Ni2Si [Pnma], free-standing 0.64 nm diameter [100] nanowire, 15 atoms per repeat, as Ni10Si5, 300 K, current along the wire by r2SCAN (remark: not checked against measurements; partly reconstructed from the ideal cut; magnetic here, unlike the bulk, perhaps spuriously; functionals differ widely on its moments) -> ballistic conductance at E − EF = -0.2 eV 2.17 G₀, ballistic conductance at E − EF = -0.1 eV 2.36 G₀, ballistic conductance at E − EF = +0.1 eV 2.51 G₀, ballistic conductance at E − EF = +0.2 eV 2.59 G₀
OsAl [Pm-3m], free-standing 1.17 nm diameter [100] nanowire, 24 atoms per repeat, as Al12Os12, 300 K, current along the wire by PBEsol + non-self-consistent spin-orbit coupling on rescaled r2SCAN geometries (remark: not checked against measurements; functionals differ widely on its moments; run without spin, though it may be magnetic) -> conductance in the ballistic limit 9.82 G₀, area-specific ballistic conductance G_bal/A 0.707 ×10¹⁵ S/m², conductance per unit cross section relative to bulk in the ballistic limit 0.583, relative conductivity σ/σ_bulk (constant-τ approximation, same τ for both) 0.382
Ta2N [P-3m1, No. 164], freestanding [10-10]-oriented nanowire, 0.44 nm in diameter,, 6-atom Ta4N2 repeat unit, axial transport at 300 K by PBEsol + non-self-consistent spin-orbit coupling on rescaled r2SCAN geometries (remark: not checked against measurements; functionals differ widely on its moments) -> ballistic conductance at E − EF = -0.2 eV 3.59 G₀, ballistic conductance at E − EF = -0.1 eV 3.75 G₀, ballistic conductance at E − EF = +0.1 eV 2.92 G₀, ballistic conductance at E − EF = +0.2 eV 2.05 G₀
W2N [I41/amd, No. 141], freestanding [001]-oriented nanowire, 0.48 nm in diameter,, 12-atom W8N4 repeat unit, axial transport at 300 K by PBEsol on rescaled r2SCAN geometries (remark: not checked against measurements; functionals differ widely on its moments) -> ballistic conductance at E − EF = -0.2 eV 0.381 G₀, ballistic conductance at E − EF = -0.1 eV 1.04 G₀, ballistic conductance at E − EF = +0.1 eV 1.62 G₀, ballistic conductance at E − EF = +0.2 eV 1.35 G₀
Al3Ir [P63/mmc, No. 194], freestanding [10-10]-oriented nanowire, 0.79 nm in diameter,, 24-atom Al18Ir6 repeat unit, axial transport at 300 K by PBEsol on rescaled r2SCAN geometries (remark: not checked against measurements) -> ballistic conductance at E − EF = -0.2 eV 3.71 G₀, ballistic conductance at E − EF = -0.1 eV 4.08 G₀, ballistic conductance at E − EF = +0.1 eV 2.52 G₀, ballistic conductance at E − EF = +0.2 eV 2.04 G₀
Ru2Al3 [I4/mmm, No. 139], freestanding [110]-oriented nanowire, 0.44 nm in diameter,, 5-atom Al3Ru2 repeat unit, axial transport at 300 K by PBEsol + non-self-consistent spin-orbit coupling on rescaled r2SCAN geometries (remark: not checked against measurements; functionals differ widely on its moments; its moments gain little, and may vanish with more k-points) -> ballistic conductance at E − EF = -0.2 eV 2.31 G₀, ballistic conductance at E − EF = -0.1 eV 1.38 G₀, ballistic conductance at E − EF = +0.1 eV 1.63 G₀, ballistic conductance at E − EF = +0.2 eV 1.05 G₀
NbP [I41md, No. 109], freestanding [110]-oriented nanowire, 1.58 nm in diameter,, 58-atom Nb29P29 repeat unit, axial transport at 300 K by RPBE on rescaled r2SCAN geometries (remark: not checked against measurements; partly reconstructed from the ideal cut; functionals differ widely on its moments) -> conductance in the ballistic limit 5.20 G₀, area-specific ballistic conductance G_bal/A 0.203 ×10¹⁵ S/m², conductance per unit cross section relative to bulk in the ballistic limit 2.96, relative conductivity σ/σ_bulk (constant-τ approximation, same τ for both) 0.986, majority-spin fraction of the ballistic conductance 59 %
Ni [Fm-3m, No. 225], freestanding [110]-oriented nanowire, 0.99 nm in diameter,, 18-atom repeat unit, axial transport at 300 K by r2SCAN on rescaled PBEsol geometries (remark: not checked against measurements) -> ballistic conductance at E − EF = -0.2 eV 13.0 G₀, ballistic conductance at E − EF = -0.1 eV 14.7 G₀, ballistic conductance at E − EF = +0.1 eV 15.0 G₀, ballistic conductance at E − EF = +0.2 eV 15.2 G₀
Al3Ti [I4/mmm, No. 139], freestanding [110]-oriented nanowire, 0.94 nm in diameter,, D0₂₂ structure, 24 atoms per repeat, Al18Ti6, 300 K, current along the wire axis by r2SCAN (remark: not checked against measurements; magnetic here, unlike the bulk, perhaps spuriously; another spin state competes) -> ballistic conductance at E − EF = -0.2 eV 3.13 G₀, ballistic conductance at E − EF = -0.1 eV 2.15 G₀, ballistic conductance at E − EF = +0.1 eV 3.05 G₀, ballistic conductance at E − EF = +0.2 eV 3.55 G₀
Re [P63/mmc, No. 194], freestanding [10-10]-oriented nanowire, 0.48 nm in diameter,, 6-atom repeat unit, axial transport at 300 K by PBEsol + non-self-consistent spin-orbit coupling on rescaled r2SCAN geometries (remark: not checked against measurements; functionals differ widely on its moments; very sensitive to the Fermi level) -> ballistic conductance at E − EF = -0.2 eV 1.64 G₀, ballistic conductance at E − EF = -0.1 eV 1.92 G₀, ballistic conductance at E − EF = +0.1 eV 0.989 G₀, ballistic conductance at E − EF = +0.2 eV 1.00 G₀